DFT results

At the r2SCAN level, Ti4MoGe3 (I4/mcm, no. 140) shows a shear modulus of elasticity of 83 GPa and a Young's modulus (Y) of 212 GPa.

According to r2SCAN, a (131)-oriented PrNiGe3 surface (Cmmm, no. 65) (non-spin-polarized) has an electron work function of 3.86 eV.

According to r2SCAN, Cu2Ru2O5 (P4/mmm, no. 123) has a theoretical density of 5.70 g/cm³, an energy relative to the most stable decomposition products of 320 meV atom⁻¹, a cohesive energy E_c of 4.49 eV atom⁻¹ and a DOS at E_F of 0.36 per eV per atom.

According to r2SCAN+U, FeRhO3 (R3m) has a maximum local moment m_max of 3.72 μ_B, a magnetization of 0.00 T and a lowest energy among non-FM spin configurations, referenced to FM of -265 meV per magnetic atom.

According to r2SCAN+rVV10, Li3LaAs2 (P-3m1, no. 164) has a magnetization M of 0.00 μ_B/atom.

At the r2SCAN+rVV10 level, a (0001)-oriented ordered InTe0.5Se0.5 surface (P-6m2, no. 187) shows an E_surf of 0.13 J m⁻².

According to r2SCAN+U, BaCo2RuO5 (Cm, no. 8) has a theoretical density of 6.17 g/cm³, an energy relative to the most stable decomposition products of 50 meV atom⁻¹ and a DOS at E_F of 0.16 per eV per atom.

At the r2SCAN level, Co5Ga8 (Pm-3m, no. 221) shows a heat of formation of -0.13 eV atom⁻¹.

According to r2SCAN+rVV10, Pd2O(SO4) (P-1, no. 2) has a theoretical density of 5.27 g/cm³, an energy relative to the most stable decomposition products of 60 meV atom⁻¹ and a cohesive energy E_c of 4.19 eV atom⁻¹.

At the r2SCAN level, Ag2OF (Pbam, no. 55) shows a heat of formation of -0.65 eV atom⁻¹.

According to r2SCAN, a (31-1)-oriented Ca3YAlTi3O12 surface (Pc, no. 7) has an E_surf of 1.38 J m⁻².

According to r2SCAN+rVV10, CuInSnSiN4 (P21/c) has a cell volume per atom of 12.4 Å^3/atom.

According to r2SCAN, Ti4O3N2 (C2/m, no. 12) has a theoretical density of 4.98 g/cm³, an energy relative to the most stable decomposition products of -1 meV atom⁻¹, a cohesive energy E_c of 6.72 eV atom⁻¹ and a DOS at E_F of 0.30 per eV per atom.

According to r2SCAN, Li3ScNi2 (Pm) has a cell volume per atom of 15.6 Å^3/atom.

At the r2SCAN+rVV10 level, AgBi3 (P-3m1) shows a theoretical density of 9.91 g/cm³, an energy relative to the most stable decomposition products of 25 meV atom⁻¹, a cohesive energy E_c of 2.68 eV atom⁻¹ and a DOS at E_F of 0.14 per eV per atom.

According to r2SCAN+rVV10, Th3P4-type Th3Sb4 has a heat of formation of -1.11 eV atom⁻¹.

According to PBEsol+DMFT at 600 K with a fixed double counting, Mn2PdGa8 (P4/mmm) (double counting: fixed, bands: pbesol, kelvin: 600) has a magnetic-ion contribution to the states at the poorer edge of the DMFT gap (0 if there is no gap or a wide band sets it) of 0.00 %.

According to r2SCAN+U, Y2NiSiO6 (P21, no. 4) has a heat of formation of -3.17 eV atom⁻¹.

According to r2SCAN, Sr3SnOS4 (Pnma, no. 62) has a cell volume per atom of 26.9 Å^3/atom.

According to r2SCAN, Zr21S8 (I4/m, no. 87) has a theoretical density of 6.41 g/cm³, a cohesive energy E_c of 5.89 eV atom⁻¹ and a DOS at E_F of 0.826 per eV per atom.

According to r2SCAN+rVV10, VCu3P2 (R-3m, no. 166) has a maximum local moment m_max of 1.83 μ_B, a magnetization of 0.00 T, a magnitude of the spin polarisation of the Fermi-level density of states of 0.00 % and a lowest energy among non-FM spin configurations, referenced to FM of -59 meV per magnetic atom.

At the r2SCAN level, Ga6Bi (R-3m, no. 166) shows a heat of formation of 0.02 eV atom⁻¹.

At the r2SCAN+DMFT at 600 K with a fixed double counting, paramagnetic level, Y2FeRuC2 (Pmmm) (double counting: fixed, bands: r2scan, kelvin: 600) shows a DMFT-calculated electronic gap of the paramagnet of 0.0 eV, a largest screened local moment along one axis from paramagnetic DMFT of 0.86 μ_B and a maximum DMFT instantaneous local moment √⟨m_z²⟩ of 1.89 μ_B.

According to r2SCAN, LuPtAu (P-62m) has a calculated VBM–CBM gap of 0.00 eV.

At the r2SCAN+rVV10 level, HfFeAs2 (P4/nmm) shows a theoretical density of 9.73 g/cm³, a cohesive energy E_c of 5.03 eV atom⁻¹ and a DOS at E_F of 0.421 per eV per atom.

At the r2SCAN level, Fe3N3H2 (P1, no. 1) shows a K_0 of 57 GPa.

According to HSE06, LiBe4N3 (R-3m) has a calculated smallest valence-to-conduction band separation at the same k-point of 5.87 eV.

At the HSE06 fit to orders, Monte Carlo level, CuNiO2 (Cmcm, no. 63) (remark: classical, and 479 K with the quantum factor) shows a T_N from exchange constants fitted to HSE06 energies of spin configurations of 193 K.

According to r2SCAN+rVV10, CuZrSbO5 (Cc, no. 9) has a heat of formation of -2.12 eV atom⁻¹.

According to HSE06, Ac2MgAgSbAs2 (R3m, no. 160) has a calculated VBM–CBM gap of 0.69 eV.

At the r2SCAN level, Cu2Zn3O4 (Pmc21, no. 26) shows a calculated VBM–CBM gap of 0.00 eV.

According to r2SCAN, Ni2ZrSn (Fm-3m, no. 225) has a magnetization M of 0.00 μ_B/atom.